Computed values

[r²SCAN] TiPtZn2 (P2_1/m): states at the Fermi level = 0.39 per eV per atom
[r²SCAN] Mg3Ir5B2 (P4/mbm): states at the Fermi level = 0.29 per eV per atom
[r²SCAN] NiGeAs (Pmn2_1): states at the Fermi level = 0.18 per eV per atom
[r²SCAN] Sc2ZrPt3 (Cmmm): states at the Fermi level = 0.73 per eV per atom
[r²SCAN] SrAg9Zn3 (C2/m): states at the Fermi level = 0.31 per eV per atom
[r²SCAN] SrLa2Pd4As4 (Pmmm): states at the Fermi level = 0.25 per eV per atom
[r²SCAN] ScMgIrPt (F-43m): states at the Fermi level = 0.26 per eV per atom
[r²SCAN] MgAu6Ge (P4/mmm): states at the Fermi level = 0.33 per eV per atom
[r2SCAN+rVV10] Cs3Ge2S4 (C2/c): states at the Fermi level = 0.39 per eV per atom
[r²SCAN] ScBe13 (Fm-3c): states at the Fermi level = 0.20 per eV per atom
[r²SCAN] CaScAuSn (F-43m): states at the Fermi level = 0.46 per eV per atom
[r²SCAN] Sc2Cr4Ge5 (Ibam): states at the Fermi level = 0.43 per eV per atom
[r²SCAN] Fe2Pd4Pt3 (C2/m): states at the Fermi level = 0.79 per eV per atom
[r²SCAN] YNiGa3Ge (I4mm): states at the Fermi level = 0.36 per eV per atom
[r²SCAN] RhAu2Zn5 (I4/mmm): states at the Fermi level = 0.25 per eV per atom
[r²SCAN] TaAl (Cmmm): states at the Fermi level = 0.33 per eV per atom
[r²SCAN] Chevrel-phase PbMo6Se8: states at the Fermi level = 0.47 per eV per atom
[r²SCAN] ZrNi5Al2 (I4/mmm): states at the Fermi level = 0.32 per eV per atom
[r²SCAN] Sr2RuPtIn4 (Amm2): states at the Fermi level = 0.56 per eV per atom
[r²SCAN] Sc12Co5Ga (Immm): states at the Fermi level = 0.56 per eV per atom
[r²SCAN] TiN (R3m): states at the Fermi level = 0.17 per eV per atom
[r²SCAN] CrFe2Rh2 (C2/c): states at the Fermi level = 0.65 per eV per atom
[r²SCAN] RbAcPd6O8 (Pm-3): states at the Fermi level = 0.16 per eV per atom
[r²SCAN] LaMg6Zn2 (P4/mmm): states at the Fermi level = 0.45 per eV per atom